First-principles data

Calculations on double perovskite Cs$_2$AgScBr$_6$ with r2SCAN+rVV10 yield an electrons per atom (filled shells, Cs 5p) of 6.0, a band centre from the valence band top (filled shells, Cs 5p) of -6.92 eV, an electrons per atom (filled shells, Ag 4d) of 9.9, a band centre from the valence band top (filled shells, Ag 4d) of -1.98 eV, an electrons per atom (filled shells, Sc 3d) of 1.6 and an electrons per atom (filled shells, Br 4p) of 5.6.
With DFT-r2SCAN, we obtain for La$_{10}$In$_3$Sb$_3$ (space group No. 189) an electrons per atom (filled shells, La 5d) of 2.1, a band centre from the Fermi level (filled shells, La 5d) of -1.39 eV, an electrons per atom (filled shells, La 4f) of 0.1, a band centre from the Fermi level (filled shells, La 4f) of -1.07 eV, an electrons per atom (filled shells, In 5s) of 1.2 and a band centre from the Fermi level (filled shells, In 5s) of -5.10 eV.
Calculations on Cu3Ti2Nb2O12 (space group C2/m) with r2SCAN+U yield an electrons per atom (filled shells, O 2p) of 5.0 and a band centre from the valence band top (filled shells, O 2p) of -2.81 eV.
With DFT-r2SCAN, we obtain for Y$_7$In (space group No. 225) an electrons per atom (filled shells, Y 4d) of 2.0, a band centre from the Fermi level (filled shells, Y 4d) of -0.91 eV, an electrons per atom (filled shells, In 5s) of 1.2, a band centre from the Fermi level (filled shells, In 5s) of -5.46 eV, an electrons per atom (filled shells, In 5p) of 2.6 and a band centre from the Fermi level (filled shells, In 5p) of -1.59 eV.
With DFT-r2SCAN, we obtain for V$_7$C$_3$ (space group No. 62) an electrons per atom (filled shells, V 3d) of 3.9, a band centre from the Fermi level (filled shells, V 3d) of -2.05 eV, an electrons per atom (filled shells, C 2p) of 3.4 and a band centre from the Fermi level (filled shells, C 2p) of -4.38 eV.
With r2SCAN+rVV10, we obtain for Hg$_3$Se$_2$Cl$_2$ (space group No. 199) an electrons per atom (filled shells, Hg 5d) of 9.9, a band centre from the valence band top (filled shells, Hg 5d) of -5.57 eV, an electrons per atom (filled shells, Se 4p) of 4.7, a band centre from the valence band top (filled shells, Se 4p) of -1.91 eV, an electrons per atom (filled shells, Cl 3p) of 5.7 and a band centre from the valence band top (filled shells, Cl 3p) of -1.51 eV.
Calculations on Tl$_8$Br$_4$Cl$_3$F (space group No. 12) with r2SCAN+rVV10 yield an electrons per atom (filled shells, Cl 3p) of 5.4, a band centre from the valence band top (filled shells, Cl 3p) of -2.69 eV, an electrons per atom (filled shells, F 2p) of 5.6 and a band centre from the valence band top (filled shells, F 2p) of -2.99 eV.
Calculations on La$_4$CrGa$_{12}$ (space group No. 229) with DFT-r2SCAN yield an electrons per atom (filled shells, Ga 4s) of 1.1, a band centre from the Fermi level (filled shells, Ga 4s) of -5.88 eV, an electrons per atom (filled shells, Ga 4p) of 2.0 and a band centre from the Fermi level (filled shells, Ga 4p) of -2.89 eV.
With r2SCAN+rVV10, we obtain for C$_{16}$H$_{12}$Cl$_2$O$_2$ (space group No. 2) an electrons per atom (filled shells, Cl 3p) of 5.1 and a band centre from the valence band top (filled shells, Cl 3p) of -2.41 eV.
With DFT-r2SCAN, we obtain for La$_7$ScAl$_8$O$_{24}$ (space group No. 221) an electrons per atom (filled shells, Al 3p) of 0.6, a band centre from the valence band top (filled shells, Al 3p) of -4.10 eV, an electrons per atom (filled shells, O 2p) of 5.0 and a band centre from the valence band top (filled shells, O 2p) of -2.32 eV.
Calculations on SrCa2IrO5 (space group Immm) with DFT-r2SCAN yield an electrons per atom (filled shells, Ir 5d) of 6.7, a band centre from the valence band top (filled shells, Ir 5d) of -3.96 eV, an electrons per atom (filled shells, O 2p) of 5.2 and a band centre from the valence band top (filled shells, O 2p) of -3.81 eV.
With r2SCAN+rVV10, we obtain for Cs$_2$PtBr$_3$Cl (space group No. 38) an electrons per atom (filled shells, Cs 5p) of 6.0, a band centre from the valence band top (filled shells, Cs 5p) of -7.20 eV, an electrons per atom (filled shells, Pt 5d) of 8.7, a band centre from the valence band top (filled shells, Pt 5d) of -1.45 eV, an electrons per atom (filled shells, Br 4p) of 5.5 and a band centre from the valence band top (filled shells, Br 4p) of -2.14 eV.
Calculations on Cs$_3$CeAc$_3$S$_8$ (space group No. 166) with r2SCAN+rVV10 yield an electrons per atom (filled shells, Ac 5f) of 0.5, a band centre from the valence band top (filled shells, Ac 5f) of -1.84 eV, an electrons per atom (filled shells, S 3p) of 4.8 and a band centre from the valence band top (filled shells, S 3p) of -0.91 eV.
Calculations on Ca6RuO8 (space group Fm-3m) with DFT-r2SCAN yield an electrons per atom (filled shells, Ru 4d) of 6.0, a band centre from the valence band top (filled shells, Ru 4d) of -3.90 eV, an electrons per atom (filled shells, O 2p) of 5.3 and a band centre from the valence band top (filled shells, O 2p) of -3.67 eV.
Calculations on ZnAs (space group P-1) with DFT-r2SCAN yield an electrons per atom (filled shells, Zn 3d) of 10, a band centre from the Fermi level (filled shells, Zn 3d) of -7.61 eV, an electrons per atom (filled shells, As 4s) of 1.8, a band centre from the Fermi level (filled shells, As 4s) of -11.35 eV, an electrons per atom (filled shells, As 4p) of 4.2 and a band centre from the Fermi level (filled shells, As 4p) of -3.40 eV.
With DFT-r2SCAN, we obtain for La$_5$ZnIn$_4$ (space group No. 123) an electrons per atom (filled shells, In 5s) of 1.2, a band centre from the Fermi level (filled shells, In 5s) of -5.26 eV, an electrons per atom (filled shells, In 5p) of 2.0 and a band centre from the Fermi level (filled shells, In 5p) of -1.36 eV.
With r2SCAN+rVV10, we obtain for Rb$_2$Pu$_2$TiSe$_6$ (space group No. 12) an electrons per atom (filled shells, Rb 4p) of 6.0, a band centre from the valence band top (filled shells, Rb 4p) of -11.77 eV, an electrons per atom (filled shells, Pu 6d) of 2.1, an electrons per atom (filled shells, Pu 5f) of 5.3, a band centre from the valence band top (filled shells, Pu 5f) of -0.97 eV and an electrons per atom (filled shells, Ti 3d) of 2.5.
Calculations on V$_4$WMn (space group No. 10) with DFT-r2SCAN yield an electrons per atom (filled shells, V 3d) of 4.0, a band centre from the Fermi level (filled shells, V 3d) of -1.44 eV, an electrons per atom (filled shells, W 5d) of 5.1, a band centre from the Fermi level (filled shells, W 5d) of -2.37 eV, an electrons per atom (filled shells, Mn 3d) of 5.8 and a band centre from the Fermi level (filled shells, Mn 3d) of -2.26 eV.
Calculations on Cs$_2$RbGaSb$_2$ (space group No. 72) with r2SCAN+rVV10 yield an electrons per atom (filled shells, Cs 5p) of 6.0, a band centre from the valence band top (filled shells, Cs 5p) of -9.74 eV, an electrons per atom (filled shells, Rb 4p) of 6.0, a band centre from the valence band top (filled shells, Rb 4p) of -12.42 eV, an electrons per atom (filled shells, Ga 4s) of 1.2 and a band centre from the valence band top (filled shells, Ga 4s) of -5.98 eV.
With r2SCAN+rVV10, we obtain for In2Se3 (space group Cc) an electrons per atom (filled shells, In 5s) of 1.0, a band centre from the valence band top (filled shells, In 5s) of -6.07 eV, an electrons per atom (filled shells, In 5p) of 1.6, an electrons per atom (filled shells, Se 4p) of 4.5 and a band centre from the valence band top (filled shells, Se 4p) of -2.43 eV.
Calculations on Rb$_2$AgHCl$_6$ (space group No. 14) with r2SCAN+rVV10 yield an electrons per atom (filled shells, Rb 4p) of 6.0, a band centre from the valence band top (filled shells, Rb 4p) of -8.53 eV, an electrons per atom (filled shells, Ag 4d) of 9.3, a band centre from the valence band top (filled shells, Ag 4d) of -3.91 eV, an electrons per atom (filled shells, H 1s) of 0.5 and a band centre from the valence band top (filled shells, H 1s) of -4.58 eV.
Calculations on EuMo$_6$S$_8$ (space group No. 2) with DFT-r2SCAN yield an electrons per atom (filled shells, Eu 5d) of 1.4, an electrons per atom (filled shells, Eu 4f) of 6.7, a band centre from the Fermi level (filled shells, Eu 4f) of -0.50 eV, an electrons per atom (filled shells, Mo 4d) of 5.1, a band centre from the Fermi level (filled shells, Mo 4d) of -2.63 eV and an electrons per atom (filled shells, S 3p) of 4.5.
With DFT-r2SCAN, we obtain for CaRu$_2$SiC (space group No. 63) an electrons per atom (filled shells, Ru 4d) of 7.4, a band centre from the Fermi level (filled shells, Ru 4d) of -2.92 eV, an electrons per atom (filled shells, Si 3p) of 2.9, a band centre from the Fermi level (filled shells, Si 3p) of -3.48 eV, an electrons per atom (filled shells, C 2p) of 3.1 and a band centre from the Fermi level (filled shells, C 2p) of -4.03 eV.
With r2SCAN+U, we obtain for CrTaO$_4$ (chromium(III) tantalate) (space group No. 13) an electrons per atom (filled shells, Cr 3d) of 4.0, a band centre from the valence band top (filled shells, Cr 3d) of -2.25 eV, an electrons per atom (filled shells, Ta 5d) of 2.3, a band centre from the valence band top (filled shells, Ta 5d) of -4.70 eV, an electrons per atom (filled shells, O 2p) of 4.9 and a band centre from the valence band top (filled shells, O 2p) of -3.47 eV.